DFT results

LDA gives B33 ZrNi in Cmcm (remark: doubtful: the average over energy may be far from the value at the Fermi level itself, and can even change the other way) a D(E) averaged from about 0.4 eV below to about 0.4 eV above E_F of 0.814 states/eV per atom.
LDA predicts that a P atom occupying an O lattice site (P_{O}) (4-fold site) in SrNbO3 in C2/m (site fraction 1/18) has a D(E) averaged from about 0.4 eV below to about 0.4 eV above E_F of 0.238 states/eV per atom.
PBE predicts that a neutral vacant Hg site (Va_{Hg}) in B2 LiHg (32-site supercell) has a D(E) averaged from about 0.4 eV below to about 0.4 eV above E_F of 0.337 states/eV per atom.
r²SCAN predicts that MoN (molybdenum mononitride) in P6_3/mmc has a D(E) averaged from about 0.4 eV below to about 0.4 eV above E_F of 0.380 states/eV per atom.
PBE predicts that Hf5GaSn3 in P63/mcm has a D(E) averaged from about 0.4 eV below to about 0.4 eV above E_F of 0.546 states/eV per atom.
PBE predicts that an Ag atom occupying an Ir lattice site (Ag_{Ir}) in IrRh2 in P-3m1 (25% Ag doping, in-plane biaxial strain of -1.6%, (0001) orientation (pseudocubic {111})) has a D(E) averaged from about 0.4 eV below to about 0.4 eV above E_F of 1.353 states/eV per atom.
PBEsol predicts that L10 NiPd in P4/mmm has a D(E) averaged from about 0.4 eV below to about 0.4 eV above E_F of 1.502 states/eV per atom, a spin polarisation of the electronic states near the Fermi level of -56.15 %, a maximum local spin moment of 0.766 μ_B, a free-carrier plasma energy averaged over all directions of 7.081 eV, an intraband plasma frequency ω_p (E ∥ ab) of 7.090 eV and an intraband plasma energy for polarisation parallel to the c axis of 7.065 eV.
rev-vdW-DF2 predicts that GeSe2 (germanium diselenide) in P-3m1 has a D(E) averaged from about 0.4 eV below to about 0.4 eV above E_F of 0.339 states/eV per atom.
GFN1-xTB (tight binding) predicts that NbSi3C4 in P3m1 has a D(E) averaged from about 0.4 eV below to about 0.4 eV above E_F of 0.469 states/eV per atom.
PBEsol gives a neutral vacant Nb site (Va_{Nb}) (site 1 of 2) in monoclinic niobium ditelluride in C2/m (27-site supercell) a D(E) averaged from about 0.4 eV below to about 0.4 eV above E_F of 0.518 states/eV per atom.
r²SCAN predicts that neutral interstitial Zr (Zr_{i}) in Zr2InC MAX phase (32-site supercell) has a D(E) averaged from about 0.4 eV below to about 0.4 eV above E_F of 0.388 states/eV per atom.
rev-vdW-DF2 gives a neutral C-on-Ge antisite (site 3 of 7) in Ge7C in P3m1 (32-atom cell) a D(E) averaged from about 0.4 eV below to about 0.4 eV above E_F of 0.151 states/eV per atom.
vdW-DF-C09 predicts that a Ga atom occupying a Cu lattice site (Ga_{Cu}) in Mg3CuO4 in Pm-3m (site fraction 1/4) has a D(E) averaged from about 0.4 eV below to about 0.4 eV above E_F of 0.142 states/eV per atom.
PBE gives a Si atom occupying a C lattice site (Si_{C}) (next to 6 W) in TiW3C2N2 in P3m1 (site fraction 1/8) a D(E) averaged from about 0.4 eV below to about 0.4 eV above E_F of 0.340 states/eV per atom.
PBE predicts that neutral O in an interstitial position (O_{i}) in SnGe in R-3m (28-site supercell) has a D(E) averaged from about 0.4 eV below to about 0.4 eV above E_F of 0.070 states/eV per atom.
PBEsol predicts that HfAlN in Pmn2_1 has a D(E) averaged from about 0.4 eV below to about 0.4 eV above E_F of 0.261 states/eV per atom.
PBEsol gives TaWAl6 in P4/mmm (remark: doubtful) a D(E) averaged from about 0.4 eV below to about 0.4 eV above E_F of 0.371 states/eV per atom.
r²SCAN gives Cu substituting for Pt in Mo6IrPt in Pm-3 (1 in 4) a D(E) averaged from about 0.4 eV below to about 0.4 eV above E_F of 0.969 states/eV per atom.
PBEsol gives an Ir atom occupying an Os lattice site (Ir_{Os}) in ThOs2B2 in Fddd (with 12.5% iridium) a D(E) averaged from about 0.4 eV below to about 0.4 eV above E_F of 0.385 states/eV per atom.
LDA gives a Bi atom occupying a Te lattice site (Bi_{Te}) in NbMoSe2Te2 in P-6m2 (site fraction 1/8) a D(E) averaged from about 0.4 eV below to about 0.4 eV above E_F of 0.422 states/eV per atom.
r²SCAN predicts that an In atom occupying a Sn lattice site (In_{Sn}) (next to 14 Li) in Li7Sn2 in Cmmm (site fraction 1/8) has a D(E) averaged from about 0.4 eV below to about 0.4 eV above E_F of 0.188 states/eV per atom.
LDA predicts that neutral antisite Ge on the Si sublattice (Ge_{Si}) in Sn2SiGe3 in P3m1 (24-site supercell) has a D(E) averaged from about 0.4 eV below to about 0.4 eV above E_F of 0.064 states/eV per atom.
LDA predicts that K2Ba3Sr3 in R3m has a D(E) averaged from about 0.4 eV below to about 0.4 eV above E_F of 1.414 states/eV per atom.
PBE gives a Ti atom occupying a Hf lattice site (Ti_{Hf}) in HfNbC2 in P4/mmm (site fraction 1/8) a D(E) averaged from about 0.4 eV below to about 0.4 eV above E_F of 0.274 states/eV per atom.
PBEsol gives neutral antisite Cu on the S sublattice (Cu_{S}) (next to 2 Cu and 4 Ga) in CuGaS2 (copper gallium sulfide) in P4/mmm (32-site supercell) a D(E) averaged from about 0.4 eV below to about 0.4 eV above E_F of 0.371 states/eV per atom.
BLYP gives a neutral vacant Ag site (Va_{Ag}) (site 1 of 2) in LiAg in P3m1 (36-site supercell) a D(E) averaged from about 0.4 eV below to about 0.4 eV above E_F of 0.341 states/eV per atom.
PBE predicts that a Pt atom occupying a Co lattice site (Pt_{Co}) in fluorite-type cobalt disilicide (site fraction 1/8) has a D(E) averaged from about 0.4 eV below to about 0.4 eV above E_F of 0.299 states/eV per atom.
WC gives neutral antisite Al on the Sb sublattice (Al_{Sb}) in a sheet of AlSb (aluminum antimonide) (36-site supercell) a D(E) averaged from about 0.4 eV below to about 0.4 eV above E_F of 0.483 states/eV per atom.
r²SCAN gives a N atom occupying a C lattice site (N_{C}) (next to 6 Nb) in TiNb3Al2C2 in P3m1 (site fraction 1/8) a D(E) averaged from about 0.4 eV below to about 0.4 eV above E_F of 0.356 states/eV per atom.
WC predicts that Br substituting for O (site 3 of 4) in Re2MoO9 in Cmmm (1 in 18) has a D(E) averaged from about 0.4 eV below to about 0.4 eV above E_F of 0.381 states/eV per atom.
LDA gives a Si atom occupying a Sb lattice site (Si_{Sb}) in Ag3Sb in Pmmn (biaxial ε_∥ = +2% on (010), 25% Si) a D(E) averaged from about 0.4 eV below to about 0.4 eV above E_F of 0.265 states/eV per atom.
LDA predicts that P substituting for S (next to 3 Mo) in TaMoS4 in P-6m2 (1 in 16) (remark: doubtful) has a D(E) averaged from about 0.4 eV below to about 0.4 eV above E_F of 0.436 states/eV per atom.